HSE06 ΔSCF gives a Si atom (bonded to 1 O at 1.60 Å, 1 N at 1.78 Å and 2 Si at 2.32 to 2.41 Å; 1.8 Å from the defect's centre; 0.7 Å into the Si0.75Ge0.25 from the interface) at an N dangling bond (backed by two Si) (charge +1; 0.2 Å into the Si0.75Ge0.25 from the interface) in a stack of nitrided SiO2 on Si0.75Ge0.25(110) strained to Si (remark: atoms' shifts narrowly missed their lab check; one small model of the interface; the defect has rebonded away from its first site; the frozen core made Si's shifts 12% too large in test molecules) a Si 2p BE shift (reference: mean line position inside defect-free Si0.75Ge0.25) of 1.92 eV.

HSE06 ΔSCF gives a Si atom (bonded to 1 F at 1.58 Å, 2 O at 1.64 to 1.66 Å and 1 N at 1.76 Å; bonded to the added F; 2.5 Å into the amorphous Si4O5N2 from the interface) at an O vacancy with added 2 F (charge 0; 1.5 Å into the amorphous Si4O5N2 from the interface) in a stack of Si4O5N2 film on the Si(001) substrate (remark: atoms' shifts narrowly missed their lab check; one small model of the interface; the frozen core made Si's shifts 12% too large in test molecules) a XPS binding-energy shift of Si 2p from the same atom's defect-free value of 0.40 eV.

PBEsol ΔSCF on HSE06 geometries predicts that a Si atom (bonded to 1 S at 2.11 Å, 2 Ge at 2.34 Å and 1 Si at 2.42 Å; bonded to the added S; 0.9 Å into the Si0.75Ge0.25 from the Si0.75Ge0.25/SiO2 interface at the channel's lower face) at a Si dangling bond (backed by two Ge and one Si) with added S (charge -1; 0.2 Å into the Si0.75Ge0.25 from the Si0.75Ge0.25/SiO2 interface at the channel's lower face) in a stack of HfO2/SiO2 bilayer on (001)-oriented Si0.75Ge0.25 epitaxially strained to the Si lattice (remark: atoms' shifts narrowly missed their lab check; one small model of the interface; the alloy is an ordered stand-in; the frozen core made Si's shifts 12% too large in test molecules) has a XPS binding-energy shift of Si 2p from the same atom's defect-free value of 0.34 eV, an initial-state part of the defect-induced Si 2p BE shift (same atom, with vs. without the defect) of 0.39 eV and a contribution of final-state screening to the silicon 2p XPS shift compared with the same atom without the defect of -0.05 eV.

r2SCAN ΔSCF on HSE06 geometries gives a Si atom (bonded to 1 O at 1.68 Å, 1 Ge at 2.40 Å and 1 Si at 2.41 Å; 1.4 Å from the defect's centre; 0.6 Å into the Si0.5Ge0.5 from the interface) at an O vacancy (charge 0; 0.2 Å into the Si0.5Ge0.5 from the interface) in a stack of film of SiO2 on (001) Si0.5Ge0.5 fully strained to Si (remark: atoms' shifts narrowly missed their lab check; one small model of the interface; the alloy is an ordered stand-in; the frozen core made Si's shifts 12% too large in test molecules) a Si 2p BE shift (reference: mean line position inside defect-free Si0.5Ge0.5) of 1.35 eV.

PBEsol ΔSCF on HSE06 geometries predicts that a Si atom (bonded to 1 F at 1.60 Å and 3 Si at 2.34 to 2.36 Å; bonded to the added F; 0.8 Å into the Si from the interface) at a Si dangling bond (backed by three Si, a centre of the Pb family) with added F (charge 0; 0.1 Å into the Si from the interface) in a stack of SiO2 film on the Si(110) substrate (remark: atoms' shifts narrowly missed their lab check; one small model of the interface; the frozen core made Si's shifts 12% too large in test molecules) has a XPS binding-energy shift of Si 2p from the same atom's defect-free value of 0.93 eV, an initial-state part of the defect-induced Si 2p BE shift (same atom, with vs. without the defect) of 0.83 eV and a contribution of final-state screening to the silicon 2p XPS shift compared with the same atom without the defect of 0.10 eV.

r2SCAN ΔSCF on HSE06 geometries predicts that a Si atom (bonded to 4 N at 1.68 to 1.96 Å; 2.4 Å from the defect's centre; 4.9 Å into the amorphous Si3N4 from the interface at the Ga face (0001) of GaN) at an N vacancy (charge +3; 3.7 Å into the amorphous Si3N4 from the interface at the Ga face (0001) of GaN) in a stack of GaN/Si3N4 heterostructure formed on the polar surfaces of GaN (remark: atoms' shifts narrowly missed their lab check; one small model of the interface; includes a wider rearrangement of the stack; a bond of the stack has broken; a lower structure may be missing; the frozen core made Si's shifts 12% too large in test molecules) has an E_B − ⟨E_B⟩ for Si 2p (average taken inside the amorphous Si3N4 without the defect) of 1.08 eV.

r2SCAN ΔSCF on HSE06 geometries predicts that a Si atom (bonded to 1 N at 1.78 Å and 3 C at 1.86 to 1.91 Å; 4.7 Å from the defect's centre; 2.2 Å into the 4H-SiC from the interface) at interstitial H (charge -1; 6.8 Å into the 4H-SiC from the interface) in a stack of nitrided 4H-SiC(11-20)/SiO2 stack (remark: atoms' shifts narrowly missed their lab check; one small model of the interface; the frozen core made Si's shifts 12% too large in test molecules) has a Si 2p XPS peak shift toward higher binding energy relative to the mean line inside defect-free 4H-SiC of 0.00 eV.

PBEsol ΔSCF on r2SCAN geometries gives the As(Ge)–Si(Ge) pair in rutile GeO2 (charge +1, atom: Si with 6 O at 1.79 to 1.93 Å, part of the defect) (remark: such values missed their lab check; the frozen core may make Si's shifts 10 to 20% too large) a Si 2p BE shift referenced to the silicon-on-germanium defect with charge 0 of 0.31 eV.

r2SCAN ΔSCF on HSE06 geometries gives a Si atom (bonded to 3 N at 1.64 to 1.85 Å and 1 O at 1.66 Å; 0.0 Å from the defect's centre; 3.6 Å into the amorphous Si2N2O from the interface) at a Si dangling bond (backed by two N and one O) (charge +1; 3.6 Å into the amorphous Si2N2O from the interface) in a stack of Si2N2O film on the Si(001) substrate (remark: atoms' shifts narrowly missed their lab check; one small model of the interface; the frozen core made Si's shifts 12% too large in test molecules) a XPS binding-energy shift of Si 2p from the same atom's defect-free value of 1.53 eV.

r2SCAN ΔSCF on HSE06 geometries predicts that a Si atom (bonded to 3 O at 1.61 to 1.63 Å and 1 Si at 2.38 Å; 1.3 Å from the defect's centre; 2.3 Å into the amorphous SiO2 from the SiO2/HfO2 interface nearest the channel's upper face) at an O vacancy (charge 0; 2.1 Å into the amorphous SiO2 from the SiO2/HfO2 interface nearest the channel's upper face) in a stack of Si(001)/SiO2/HfO2 stack (remark: atoms' shifts narrowly missed their lab check; one small model of the interface; the frozen core made Si's shifts 12% too large in test molecules; includes this model's interface dipole) has a Si 2p BE shift (zero at the mean line inside defect-free Si) of 3.04 eV.

HSE06 ΔSCF on r2SCAN geometries predicts that the Os(Si) defect in zincblende SiGe (an ordered alloy, charge 0, atom: Si with 4 Ge at 2.40 to 2.42 Å, 3.9 Å from the defect) (remark: such values missed their lab check; metastable, as the same atoms form a lower defect; one k-point can split like atoms by about 0.3 eV; the frozen core may make Si's shifts 10 to 20% too large) has a Si 2p core-electron binding energy shift (ΔCEBE) relative to the pristine lattice of -0.09 eV.

PBEsol ΔSCF on r2SCAN geometries predicts that the Si(Zr)–Sr(Zr) pair in monoclinic ZrO2 (charge -2, atom: Si with 4 O at 1.61 to 1.69 Å, part of the defect) (remark: such values missed their lab check; the frozen core may make Si's shifts 10 to 20% too large) has a Si 2p BE shift referenced to the silicon-on-zirconium defect with charge 0 of -0.64 eV.

r2SCAN ΔSCF on HSE06 geometries predicts that a Si atom (bonded to 3 O at 1.56 to 1.59 Å; 4.1 Å from the defect's centre; 0.6 Å into the amorphous SiO2 from the interface) at an O vacancy with added S (charge +6; 2.8 Å into the amorphous InGaZnO4 from the interface) in a stack of amorphous SiO2 on amorphous InGaZnO4 (remark: atoms' shifts narrowly missed their lab check; one small model of the interface; includes a wider rearrangement of the stack; an unsure alignment; atoms move off their sites; the passivant doesn't stay bonded at the defect; the frozen core made Si's shifts 12% too large in test molecules) has an E_B − ⟨E_B⟩ for Si 2p (average taken inside the amorphous SiO2 without the defect) of 1.19 eV.

PBEsol ΔSCF on HSE06 geometries gives a Si atom (bonded to 2 O at 1.62 to 1.63 Å, 1 N at 1.72 Å and 1 Si at 2.43 Å; 1.2 Å from the defect's centre; 0.2 Å into the amorphous Si3N4 from the interface) at an O vacancy (charge 0; 0.3 Å into the amorphous Si3N4 from the interface) in a stack of SiO2/Si3N4 (remark: atoms' shifts narrowly missed their lab check; one small model of the interface; the frozen core made Si's shifts 12% too large in test molecules) an E_B − ⟨E_B⟩ for Si 2p (average taken inside the amorphous Si3N4 without the defect) of 0.14 eV, a Si 2p initial-state shift with respect to the average binding energy in the interior of the amorphous Si3N4 without the defect of 0.06 eV and a screening contribution to the Si 2p binding-energy shift with respect to the average inside the a-Si3N4 without the defect of 0.08 eV.

HSE06 ΔSCF on r2SCAN geometries gives the S(O)–Si(Hf) pair in baddeleyite-type HfO2 (charge 0, on the O site with 4 Hf at 2.14 to 2.25 Å, atom: Si with 4 O at 1.67 to 1.84 Å and 1 S at 2.20 Å, part of the defect) (remark: such values missed their lab check; the frozen core may make Si's shifts 10 to 20% too large) a Si 2p BE shift referenced to the silicon-on-hafnium defect with charge 0 of -0.29 eV.

HSE06 ΔSCF on r2SCAN geometries predicts that the O(P)–Si(Ga) pair in GaP (charge 0, atom: Si with 1 O at 1.62 Å and 3 P at 2.26 to 2.37 Å, part of the defect) (remark: such values missed their lab check; one k-point can split like atoms by about 0.3 eV; the frozen core may make Si's shifts 10 to 20% too large) has a Si 2p BE shift referenced to the silicon-on-gallium defect with charge +1 of -0.13 eV.